{"compound": "normal spinel magnesium aluminum oxide", "system": "manganese interstitial", "method": "r2SCAN with HSE06 band edges", "remark": "a lower state may be missing; an unsure finite-size correction", "zero phonon line (electron capture at charge +3) [eV]": 4.90, "relaxation energy (electron capture at charge +3) [eV]": 1.84, "mean phonon energy (electron capture at charge +3) [meV]": 74, "classical barrier to nonradiative capture (electron capture at charge +3) [eV]": 1.28, "emission width at 300 K (electron capture at charge +3) [eV]": 0.92}
{"compound": "the reaction AlH3(N(CH3)3)* → AlH3* + N(CH3)3* on Al/Rh-terminated RhAl(110) precovered with 5.9 Cl per nm²", "system": "1.01 nm² cell", "method": "r2SCAN+rVV10//rev-vdW-DF2", "remark": "the same calculation in rev-vdW-DF2 missed its lab check on clean surfaces' barriers; the layer rearranges into a higher form than its reference, and a lower one may exist; the barrier may be too high, as the path starts above the reactants' lowest state; only an estimate, as no saddle converged", "activation barrier from the adsorbed reactant [eV]": 1.22}
{"compound": "(1,3-cyclohexadiene)(methylcyclopentadienyl)iridium adsorbed on bare Ir(111)", "system": "0.98 intact molecules per nm²", "method": "r2SCAN+rVV10", "remark": "this method missed its lab check; partly dissociated, with a bond stretched by over 18%", "adsorption energy (negative if bound) [eV]": -3.50}
{"compound": "wurtzite AlN with B on 8.33% of the cation sites and Y on 8.33% of the cation sites", "system": "stress-free, one quasi-random Al40B4Y4N48 cell, lowest unconstrained path found for polarization reversal in 48 formula units", "method": "HSE06 on r2SCAN+rVV10 geometries", "theoretical band gap (at the transition state) [eV]": 4.14}
{"compound": "GaN(101̄0) (clean surface)", "system": "etch step CF3I(g) → CF3 (on 1 Ga) + I (on 1 Ga), where the CF3 is held only through its F, with no bond from its C to the surface (CF3I breaking its C-I bond), 0.99 nm² slab model", "method": "r2SCAN+rVV10", "remark": "a far lower form of the product probably exists", "zero-point correction to the reaction energy (from the separated reactants to the product) [eV]": -0.04}
{"compound": "Si,Ce-codoped polar orthorhombic ZrO₂ (Pca2₁) with 3.12% Si and 3.12% Ce on the cation sites", "system": "no applied stress, one SQS realization with cell contents Zr₃₀SiCeO₆₄", "method": "r2SCAN+rVV10", "mean Bader charge of Si [e]": 3.28, "mean Bader charge of Zr [e]": 2.69, "mean Bader charge of Ce [e]": 2.41, "mean Bader charge of O [e]": -1.35}
{"compound": "a free-standing (100) film of 6 cation layers cut from antipolar orthorhombic (Pbca) ZrO2", "system": "indexed on a 10.1 × 5.3 × 5.1 Å cell, with 1 NH3 taken up on each face per 27 Å² cell", "method": "HSE06 on r2SCAN+rVV10 geometries", "remark": "not checked against measurements; the bare film is only metastable; sensitive to the arrangement of H", "change in ionisation energy from the bare film (from the bulk band edge, mean of both faces) [eV]": -2.03}
{"compound": "Ga_Si near the Si₃N₄/Al₀.₂₅Ga₀.₇₅N heterointerface on the polar faces", "system": "2.8 Å into the amorphous Si3N4 from interface 2, the N face, (000-1), of Al0.25Ga0.75N against Si3N4, at a site bonded to 4 N, Fermi level at the VBM of Al0.25Ga0.75N, against α-Ga and Si", "method": "HSE06", "remark": "one site in one model; a hybrid's energy for a metal is a doubtful reference; not checked against measurements", "formation energy (charge -2) [eV]": 7.40}
{"compound": "amorphous indium-zinc oxide (2:1 In:Zn)", "system": "O atom (bonded to 2 In and 1 Zn; 3.21 Å from the defect) at an O vacancy (charge +2; the missing O was bonded to 2 In and 1 Zn; nearest metals In at 2.4 Å, Zn at 2.6 Å, In at 2.8 Å, In at 3.0 Å and In at 3.1 Å)", "method": "HSE06 on r2SCAN geometries", "remark": "such values missed their lab check; a learned potential made the glass", "quadrupole coupling C_Q of ¹⁷O [MHz]": 4.55}
{"compound": "zinc blende AlN with Ga on 4.17% of the cation sites and La on 4.17% of the cation sites", "system": "stress-free, one quasi-random Al44Ga2La2N48 cell", "method": "r2SCAN", "remark": "not checked against measurements", "lattice constant a [Å]": 4.425}
{"compound": "Be-Sn co-doped h-BN-like AlN (16.7% Be, 16.7% Sn of cation sites), constrained to be planar", "system": "no applied stress, one SQS realization with cell contents Al₃₂Be₈Sn₈N₄₈", "method": "r2SCAN", "remark": "not checked against measurements", "energy relative to the wurtzite phase [meV per formula unit]": 297.5}
{"compound": "amorphous gallium-zinc oxide (2:1 Ga:Zn)", "system": "O atom (bonded to 3 Ga and 1 Zn; 3.79 Å from the defect) at interstitial H (charge +1; as a hydroxyl; nearest metals Ga at 2.3 Å, Zn at 2.6 Å, Zn at 2.6 Å, Ga at 3.1 Å and Zn at 3.1 Å)", "method": "LAK on r2SCAN geometries", "remark": "such values missed their lab check; a learned potential made the glass; the sign means little, as η is near 1", "quadrupole coupling C_Q of ¹⁷O [MHz]": 2.33}
{"compound": "oxidative attack of aqueous H₂O₂, together with HCl, on the Ge–Si bond of the SiGe model cluster GeH(SiH₃)(OH)-SiH₃", "system": "+3 explicit H2O, [preassociated etchant] = 1 M, stepwise oxidation", "method": "ωB97M-V/SMD//B3LYP-D4", "remark": "this method missed its lab check", "electronic energy of the reactant complex relative to the separated reactants [kJ/mol]": -48.5, "electronic energy of the first transition state relative to the separated reactants (Si-O forms and 2 H transfers) [kJ/mol]": 22.7, "electronic energy of the first intermediate relative to the separated reactants (with the bond whole) [kJ/mol]": 10.5, "electronic energy of the second transition state relative to the separated reactants (Ge-Si breaks) [kJ/mol]": 25.3, "electronic energy of the second intermediate relative to the separated reactants (with the bond broken and nothing in its place) [kJ/mol]": -5.4, "electronic energy of the third transition state relative to the separated reactants (Ge-O forms, O-O breaks and H transfer) [kJ/mol]": 27.7}
{"compound": "free-standing (112) slab of tetragonal (P42/nmc) Hf₀.₅Zr₀.₅O₂ with 8 cation layers", "system": "orientation referred to a 3.6 Å × 3.6 Å × 5.2 Å cell, cation planes alternately Hf and Zr, peroxide formed by adding 3 O per 37 Å² to each face", "method": "r2SCAN+rVV10", "remark": "not checked against measurements", "change from the bulk in the spacing between cation layers 7 and 8 (counted from the face with the higher vacuum level) [%]": -1.4}
{"compound": "w-aluminium nitride", "system": "lithium–sulfur defect pair (Li_Al–S_N), charge +1, spin 1, about Cs symmetry, nucleus: Li with 4 N at 1.87 to 2.34 Å, 1 S at 2.27 Å and 1 Al at 2.55 Å, part of the defect, 2.1 Å from the atom with the most spin", "method": "HSE06", "principal ⁷Li hyperfine value (smallest in size) [MHz]": 6.67, "principal ⁷Li hyperfine value (middle in size) [MHz]": 9.37, "principal ⁷Li hyperfine value (largest in size) [MHz]": 14.1}
{"compound": "titania (TiO₂)", "space_group": "P4₂/mnm", "system": "rutile structure, uniaxial tensile stress along [110]", "method": "r2SCAN", "remark": "past the first instability in r2SCAN", "strain energy (at 13.8% tensile strain) [meV/atom]": 174.8, "strain energy (at 15% tensile strain) [meV/atom]": 199.1, "strain energy (at 17.5% tensile strain) [meV/atom]": 247.4, "strain energy (at 20% tensile strain) [meV/atom]": 294.6}